La1 Pd5 (space group P6/mmm), neutral Pd monovacancy (6-fold site), 36-atom cell, Pd-rich / rev-vdW-DF2 (remark: doubtful: it includes the strain energy of another functional's geometry) / formation enthalpy: 0.80 eV
N2 Ta1 Ti1 (space group P-3m1), neutral N monovacancy, 36-atom cell, from the pure elements / LDA (remark: doubtful: it includes the strain energy of another functional's geometry) / formation enthalpy: 4.76 eV
Ta2NbC3 (space group Immm), neutral Nb vacancy, 30-atom cell, from the pure elements / MACE-MPA-0 (machine-learned potential) / formation enthalpy: 3.74 eV
Al1 Ga1 Li2 Te4 (space group I-4), neutral Al monovacancy, 32-atom cell, from the pure elements / AM05 (remark: doubtful: it includes the strain energy of another functional's geometry) / formation enthalpy: 3.01 eV
Al2 As3 Ga2 Sb1 (space group R3m), neutral As monovacancy (next to 4 Al), 32-atom cell, from the pure elements / PBEsol / formation enthalpy: 3.52 eV
sinoite (Si2N2O), neutral N monovacancy, 30-atom cell, from the pure elements / MACE-MPA-0 (machine-learned potential) / formation enthalpy: 4.78 eV
Ge1 Si7 (space group C2/m), neutral Si monovacancy (site 1 of 7), 32-atom cell, Ge-rich / LDA (remark: doubtful: it includes the strain energy of another functional's geometry) / formation enthalpy: 3.02 eV
Ga1 In1 (space group Pm-3m), neutral In antisite on the Ga site, 32-atom cell, Ga-rich / r2SCAN / formation enthalpy: -0.40 eV
YScSi2O7 (space group C2), neutral Si vacancy, 33-atom cell, from the pure elements / PBEsol / formation enthalpy: 13.21 eV
Al2 Ga1 In2 P5 (space group Cm), neutral Al antisite on the In site, 30-atom cell, from the pure elements / PBE+D3(BJ) (remark: doubtful: it includes the strain energy of another functional's geometry) / formation enthalpy: -0.80 eV
Mo1 O6 W1 (space group P4mm), neutral O monovacancy (next to 1 Mo), 32-atom cell, from the pure elements / WC (remark: doubtful: it includes the strain energy of another functional's geometry) / formation enthalpy: 2.82 eV
As7 Ga2 In6 P1 (space group Pm), neutral interstitial P, 32-atom cell, from the pure elements / SevenNet-l3i5 (machine-learned potential) / formation enthalpy: 2.10 eV
Si4 Ta1 W1 (space group Cmmm), neutral W monovacancy, 36-atom cell, from the pure elements / MACE-MPA-0 (machine-learned potential) / formation enthalpy: 3.19 eV
Ta2Nb2AsP3 (space group Cm), neutral As-on-P antisite (site 2 of 3), 24-atom cell, from the pure elements / PBE / formation enthalpy: 0.86 eV
hcp Ag (space group P63/mmc), neutral Ag interstitial, under -0.75% of biaxial strain in the (0001) plane, 36-atom cell, from the pure elements / PET-OMat-S (machine-learned potential) / formation enthalpy: 3.24 eV
NbMoGe4 (space group Pmc21), neutral Nb vacancy, 24-atom cell, from the pure elements / MACE-MPA-0 (machine-learned potential) / formation enthalpy: 2.54 eV
Al1 As3 Ga2 (space group Cm), neutral As antisite on the Ga site, under -1% of biaxial strain in the (001) plane, 30-atom cell, from the pure elements / PET-OMat-S (machine-learned potential) / formation enthalpy: 1.95 eV
Li2 Nb1 O6 Ta1 (space group R3), neutral Ta monovacancy, 40-atom cell, from the pure elements / MACE-MPA-0 (machine-learned potential) / formation enthalpy: 17.28 eV
In1 O7 Sc1 Si2 (space group C2), neutral interstitial Sc, 33-atom cell, from the pure elements / r2SCAN (remark: doubtful) / formation enthalpy: 1.35 eV
C1 Hf1 N1 Ti1 (space group I-4m2), neutral C monovacancy (next to 4 Hf and 2 Ti), 32-atom cell, from the pure elements / r2SCAN / formation enthalpy: 2.21 eV
Al1 Ga1 N2 (space group P3m1), neutral Al antisite on the Ga site, 36-atom cell, from the pure elements / LDA / formation enthalpy: -1.88 eV
La1 O8 Si2 Ta1 (space group I-4m2), neutral Si monovacancy (site 1 of 2), 36-atom cell, from the pure elements / PBEsol (remark: doubtful) / formation enthalpy: 9.57 eV
PbGe7 (space group Pmm2), neutral Li interstitial, 32-atom cell, Pb-rich / PET-MAD-S 1.6 (machine-learned potential) / formation enthalpy: -0.34 eV
rock-salt TiN (space group Fm-3m), neutral Ti monovacancy, 32-atom cell, N-rich / SevenNet-0 (machine-learned potential) / formation enthalpy: 0.16 eV